Simulation summary

crystal; space group; case; theory; remark; result
zinc-blende InP; F-43m; P on In's site next to Si on In's site, charge +2, spin 1/2, about Cs symmetry, nucleus: P with 1 Si at 2.29 Å and 3 In at 2.62 Å, 3.78 Å from the atom with the most spin; PBEsol on HSE06 geometries; "the isotropic part lacks core polarization; in a test radical the isotropic part was over 25% off the all-electron value"; "isotropic ³¹P hyperfine coupling a 68.2 MHz; axial ³¹P hyperfine coupling b (A∥ = a + 2b) 8.67 MHz"
initially clean Cu(111) surface with H at a coverage of 9.1 × 10¹⁴ cm⁻²; -; recoil ejection of CuH from the surface, kick along the outward normal to the group CuH as a whole with ligands that it shared with its neighbours, which has 9 Cu-Cu, 1 Cu-H and 2 H-Cu bonds to the surface and whose Cu lies 0.93 Å below the highest atom, 0.66 nm² cell at 0 K, one trajectory after a recoil of 5.359 eV, the departing fragment being the kicked atoms with any ligands that hung on them, less any that have broken away; r2SCAN molecular dynamics; -; "force pulling the departing fragment back (at 13.99 fs) 0.82 eV/Å; force pulling the departing fragment back (at 27.11 fs) 0.67 eV/Å; force pulling the departing fragment back (at 40.23 fs) 1.85 eV/Å; force pulling the departing fragment back (at 55.63 fs) 2.17 eV/Å; force pulling the departing fragment back (at 75.43 fs) 1.92 eV/Å; force pulling the departing fragment back (at 99.63 fs) 1.88 eV/Å"
interstitial O in amorphous InGaZnO4 of low density (5.53 g/cm³); -; at a site where it rests at charge 0 as a peroxide ion, with O bonded to Ga at 1.94 Å, In at 2.19 Å, and O bonded to Ga at 2.02 Å, In at 2.14 Å; HISS; "a learned potential made the glass; not checked against measurements, and a related check on crystals missed; a single hole may be bound too weakly; one site in one model"; "transition level below conduction band (0/-1) 0.96 eV; transition level below conduction band (-1/-2) 2.26 eV; transition level above valence band (0/-1) 2.34 eV; transition level above valence band (-1/-2) 1.04 eV"
YAG (yttrium aluminum garnet); Ia3̄d, No. 230; interstitial Cr atom (Crᵢ), in the growth that favours it most, with chemical potentials relative to the elements of 0 eV for Cr; r2SCAN with HSE06 band edges; "a lower state may be missing; not checked against measurements"; "formation energy with Fermi level at valence band top (charge +2) -2.80 eV; formation energy with Fermi level at valence band top (charge +1) 1.72 eV; formation energy with Fermi level at valence band top (charge 0) 7.77 eV"
aqueous reaction HF + H16Ge10 (SMILES [GeH2]1[GeH]2[GeH2][GeH]3[GeH2][GeH]1[GeH2][GeH]([GeH2]2)[GeH2]3) → H17FGe10 (SMILES [F][GeH2][GeH]1[GeH2][GeH]2[GeH2][GeH2][GeH2][GeH]([GeH2]1)[GeH2]2); -; undissociated molecules at 1 mol/L in pure water, no explicit solvent; ωB97M-V/C-PCM//B3LYP-D4; checked against only a few measurements; Gibbs energy of reaction at 25 °C 24.4 kJ/mol
baddeleyite (zirconium oxide); -; Se on the O site (SeO), on the O site with 4 Zr neighbours at a mean 2.21 Å, net spin 0 μB at charge +4 and 1 μB at charge +3, in a metastable form at charge +3; DD-r2SCAN; "it has rearranged away from the named sites; one charge is never the lowest (negative U); the host also self-traps holes; such values missed their lab check"; "vertical emission energy if radiative (hole capture at charge +3) 0.89 eV; vertical photoionization energy (hole release from charge +4) 5.02 eV"
unpassivated a-Al₂O₃; -; one impact of a neutral 25 eV Ar atom, incident along the normal, on a line that passes 0.79 Å from O 0.6 Å below the top and 0.88 Å from Al 1.2 Å below the top, slab at 0 K; PBEsol on r2SCAN geometries; "not checked against measurements; one trajectory, not a mean; a learned potential made the glass"; lasting energy change (of the relaxed slab and whatever left it, at rest, over the untouched slab and the free projectile) 1.33 eV
a-In-Zn-O (cation ratio In:Zn = 1:3); -; "Zn atom (bonded to 4 O; 2.87 Å from the defect) (the lower in coupling of 2 such) at an O vacancy (charge +2; the missing O was bonded to 2 In and 2 Zn; nearest metals In at 2.4 Å, In at 2.5 Å, Zn at 2.5 Å, Zn at 2.9 Å and Zn at 2.9 Å)"; r²SCAN; "such values missed their lab check; a learned potential made the glass"; "quadrupole coupling C_Q of ⁶⁷Zn -14.7 MHz; field-gradient asymmetry η 0.74"
β-Si3N4(0001) with 6.0 NH2 and 6.0 NH per nm², then modified (NH2 replaced by F: 0.7 per nm²); -; recoil ejection of SiF from the surface, kick along the outward normal to the group SiF as a whole, which has 3 Si-N bonds to the surface and whose Si lies 2.32 Å below the highest atom, 1.50 nm² cell at 0 K, one trajectory after a recoil of 21.81 eV; r2SCAN molecular dynamics; -; "gain in potential energy (at 5.73 fs) 2.40 eV; gain in potential energy (at 11.62 fs) 6.07 eV; gain in potential energy (at 18.99 fs) 9.63 eV; gain in potential energy (at 27.11 fs) 11.91 eV; gain in potential energy (at 37.54 fs) 13.83 eV; gain in potential energy (at 47.81 fs) 14.84 eV"
a free-standing (101) film of 6 cation layers cut from tetragonal (P42/nmc) Hf0.5Zr0.5O2; -; indexed on a 3.6 × 3.6 × 5.2 Å cell, Hf and Zr in alternate planes, with 2 H2O taken up on each face, doped with 2 Gd for Hf and 1 O vacancy per 45 Å² cell, dopants in the outermost cation layer at the face with the higher vacuum level before doping; r2SCAN on r2SCAN+rVV10 geometries; the same calculation in r2SCAN+rVV10 missed its lab check; segregation energy from the film's middle (negative if favorable) -0.405 eV per Gd
Ti3SiC2; P63/mmc; Pd migration by the interstitial mechanism; r²SCAN; -; "Bader charge of Pd (in the lowest state) -1.36 e; magnetic moment of Pd (in the lowest state) 0 μB; relaxation volume (in the lowest state) 13.7 Å³; shortest Pd-Si distance (in the lowest state) 2.30 Å; shortest Pd-Ti distance (in the lowest state) 2.51 Å"
amorphous In-Ga-Zn-O (In:Ga:Zn = 2:3:1); -; O atom (neighbours Ga at 1.83 Å (which has 4 O), Zn at 1.92 Å (4 O), In at 2.09 Å (6 O)), defect-free, quenched sample 7, 1 eV broadening, energy scale calibrated to ZnO's measured peak; LAK with a full core hole on r2SCAN geometries; "not checked against measurements; a learned potential made the glass"; "peak cross-section of the O K-edge absorption (1st of 2 peaks) 0.91 Mb; peak cross-section of the O K-edge absorption (2nd of 2 peaks) 0.94 Mb"
H₂S-covered zinc-blende ZnS(110) (one molecule per topmost Zn, degree of dissociation into SH and H equal to 1/3); -; band of the torsion of SH2 bonded to Zn (one mode per cell) at the reacting site before the step S-H* + HfCl4 → S-HfCl3* + HCl, 1.2 nm² cell; r2SCAN+rVV10; not checked against measurements; infrared intensity (per cell, field normal to the surface) 3.6 km/mol
a-Ga-Zn-O (cation ratio Ga:Zn = 1:1); -; Ga atom (bonded to 4 O at 1.84 to 1.88 Å), defect-free, quenched sample 4; HSE06 on r2SCAN geometries; "such values missed their lab check; a learned potential made the glass"; quadrupole coupling C_Q of ⁷¹Ga 15.7 MHz
amorphous In-Ga-Zn-O (In:Ga:Zn = 1:1:2); -; O atom (bonded to 2 In and 1 Ga at 1.86 to 2.09 Å), defect-free, quenched sample 8; r²SCAN; "such values missed their lab check; a learned potential made the glass"; "quadrupole coupling C_Q of ¹⁷O 5.54 MHz; field-gradient asymmetry η 0.35"
reaction Ti(N(CH3)2)2Cl2* + SiI3* → Ti(N(CH3)2)2Cl* + SiClI3* on Si/Ti-terminated C54-TiSi2(131) (axes a < b < c); -; -; harmonic transition-state theory on r2SCAN+rVV10//rev-vdW-DF2; "the same calculation in rev-vdW-DF2 missed its lab check on barriers; close to its periodic image, so may depend on the cell's size; the barrier may be far too high, as the top wasn't joined to the reactant; no saddle, as the path falls straight to the products; a reactant or product has no intact minimum"; "log10 of the forward rate constant in s⁻¹ (200 °C, per site at unit coverages) -3.7; log10 of the forward rate constant in s⁻¹ (300 °C, per site at unit coverages) -0.7; log10 of the forward rate constant in s⁻¹ (400 °C, per site at unit coverages) 1.4"
initially adsorbate-free p(2×2) buckled-dimer Si₀.₅Ge₀.₅(100), bearing 9.8 adsorbed H atoms per nm²; -; removal of one surface atom as GeH4(g), 1.23 nm² cell; RPBE//r2SCAN+rVV10; "not checked against measurements; a rebuilt layer, which a real surface needn't reach; an upper bound; one random arrangement of the alloy"; removal energy (at the easiest site found, with any ligands taken from the surface) 2.24 eV
H₃O⁺-assisted hydrolysis of Al(OH)F(H₂O)–NHAl(OH)₂(H₂O) (a cluster mimicking AlN) at the Al–N bond in water; -; 3 further explicit waters, etchant at 1 mol/L, hydrolysis; r2SCAN-D4/SMD//B3LYP-D4; "this method missed its lab check; the change with temperature is unreliable; the metal has fewer neighbors than in many solids, so may react far more easily than its film; the metal may hold too few waters; ωB97M-V's barriers on metals are below measured ones; forms with a further bridge, which can be much lower, were left out"; "log10 of the Eyring rate per bond in s⁻¹ (80 °C, 1 mol/L of etchant) 2.9; log10 of the Eyring rate per bond in s⁻¹ (160 °C, 1 mol/L of etchant) 4.7"
clean (001)-oriented monoclinic HfO₂ surface; -; Al atom (bonded to 3 C, and to O of the surface) of intact adsorbed AlEt3, coverage 0.95 per nm²; HSE06 ΔSCF on r2SCAN+rVV10 geometries; "its lab check passed, but had no case like this; the surface is metastable, as it has a lower form; its calibration, in a metal, may not carry over; at best metastable, as a reacted form is lower"; core-level Al 2p3/2 binding energy (from the vacuum level of the adsorbate-free surface, calibrated to one measured line) 78.01 eV
wurtzite gallium(III) nitride; -; Mn–F defect pair (Mn_Ga–Fᵢ), charge +2, spin 1/2, about Cs symmetry, nucleus: N with 1 Mn at 1.56 Å and 1 Ga at 2.03 Å, 1.56 Å from the atom with the most spin; HSE; may be spin-contaminated; "isotropic ¹⁴N hyperfine coupling a -25.6 MHz; axial ¹⁴N hyperfine coupling b (A∥ = a + 2b) -21.1 MHz; quadrupole coupling eQVzz/h of ¹⁴N 4.42 MHz; field-gradient asymmetry η 0.04; net spin on the atom (in its Voronoi cell) -0.537 electrons; net s spin on the atom (in its PAW sphere) -0.016 electrons"
Cl-terminated Si(100)-(2×1) (one Cl per dimer atom); -; "etch step (*Si)2(*SiCl)SnCl → the surface without it + SnCl2(g) (SnCl2 leaving, with its neighbour's Cl; Sn in place of the reacting Si atom), 1.18 nm² cell"; r2SCAN+rVV10; its k-points omit Γ, so the gap may be too wide; calculated gap of the thin slab with its surface states (before the step) 1.48 eV
α-cristobalite SiO₂(101) with a single-silanol density of 4.9 nm⁻²; -; "band of the skeletal bend at CH bonded to two C and Hf (mixed with the bend of CH bonded to two C and Hf; skeletal bend at Hf bonded to six C and two O; the highest in wavenumber of 3 such; one mode per cell) at the reacting site after the step O-H* + Hf(MeCp)2Me(OMe) → O-Hf(MeCp)Me(OMe)* + MeCpH, 1.6 nm² cell"; r2SCAN+rVV10; the product may have lower forms; share of the named motion in the band 48 %
reaction Si₃H₈* → SiH₃SiH₂SiH₂* + H* on Si-terminated NiSi₂(111) precovered with 1.7 PF₃ per nm²; -; 1.15 nm² cell; rev-vdW-DF2; "this method missed its lab check on clean surfaces' barriers; only an estimate, as no saddle converged; it binds differently on the clean surface"; energy of the transition state less that on the clean surface, both relative to the gas -0.10 eV
N vacancy near the Si₃N₄/polar-Al₀.₂₅Ga₀.₇₅N interfaces; -; 1.5 Å into the amorphous Si3N4 from interface 1, the metal face, (0001), of Al0.25Ga0.75N against Si3N4, at a site bonded to 1 Ga + 2 Si; r²SCAN; "one site in one model; the defect moves or rebonds away from this site; not converged with the cell's size; the same calculation in HSE06 missed its lab check"; effective correlation energy U (charge 0) -0.46 eV
shorted metal/AlN/metal structure ((0001)-oriented wurtzite film, Ru(0001) electrodes); -; 8 cation planes thick, hcp Ru strained to fit the film, abrupt single-domain model, with 1/3 N added for each outermost cation at its top interface, polarized toward the top interface; PBEsol with a finer k-mesh on r2SCAN+rVV10 geometries; "not checked against measurements; includes any change in the interface's reconstruction"; energy change from the stoichiometric interface (relative to N2 at 0 K, uncorrected) -1.04 eV per N added
substitutional Cl on the O site in amorphous Ga-Zn-O (Ga:Zn = 5:1); -; at an O site originally bonded to Ga at 1.85 Å, Ga at 1.85 Å, Ga at 1.89 Å; r²SCAN; "a learned potential made the glass; not checked against measurements; one site in one model; a lower form of another sort isn't counted"; Fermi level, counted upwards from the conduction band minimum, at which the ion takes two electrons and parts into a neutral O vacancy and a distant ion (charge +1) -0.33 eV
rutile stannic oxide; P4₂/mnm, No. 136; Bi on the Sn site (BiSn), net spin 1 μB at charge 0 and 0 μB at charge -1; HISS; -; "mass-weighted displacement ΔQ between the charge states (0/-1) 1.37 amu^½ Å; largest displacement of an atom between the charge states (0/-1) 0.10 Å"
NH₂ adsorbed on Si-terminated TaSi₂(101̄2) precovered with 7.9 N per nm²; -; 1.53 nm² cell; RPBE//rev-vdW-DF2; "the same calculation in rev-vdW-DF2 missed its lab check on clean surfaces; the surface itself rearranges; the search may have missed a lower arrangement of the layer; may include a further rebuilding of the surface"; "formation energy (against NH3(g) and H2(g)) -0.81 eV; change in adsorption energy from the clean surface (positive if weaker) -0.08 eV"
bare rutile TiO2(110); -; ordered monolayer of the carboxylic acid C8H8O2 (R-COOH → RCOO* + H*, R = benzyl, H* on a surface anion), 5.23 molecules per nm², 2 per cell; r2SCAN+rVV10 on rev-vdW-DF2 geometries; "not checked against measurements; sensitive to the slab's thickness; not every molecule is bonded to the surface; protons moved, so the layer isn't quite the equation's product"; reaction energy per molecule (from the uncoated surface and the gas, negative if favourable) -1.74 eV
reaction C2H6* → 2 CH3* on Al/Cu-terminated η2-CuAl(001) (axes b < c < a); -; -; harmonic transition-state theory on optB88-vdW//rev-vdW-DF2; the same calculation in rev-vdW-DF2 missed its lab check on barriers; "log10 of the forward rate constant in s⁻¹ (200 °C) -9.7; log10 of the forward rate constant in s⁻¹ (300 °C) -5.7; log10 of the forward rate constant in s⁻¹ (400 °C) -2.8; log10 of the backward rate constant in s⁻¹ (300 °C, per site at unit coverages) -11.3; log10 of the reaction probability per collision from the gas (300 °C) -17.1"
argutite (germanium oxide); -; Tc on the Ge site (TcGe), net spin 1 μB at charge +2 and 2 μB at charge +1; HSE; -; "transition level above valence band (+2/+1) 0.57 eV; transition level below conduction band (+2/+1) 3.20 eV"
tetragonal MgZnSe₂; P4̄m2, No. 115; Cd on the Mg site (CdMg), an ordered alloy, in the growth that favours it most, with chemical potentials relative to the elements of 0 eV for Cd and -1.49 eV for Mg; r2SCAN+rVV10 with HSE06 band edges; not checked against measurements; "formation energy with Fermi level at valence band top (charge +2) 0.69 eV; formation energy with Fermi level at valence band top (charge 0) -0.06 eV; formation energy with Fermi level in mid gap -0.06 eV"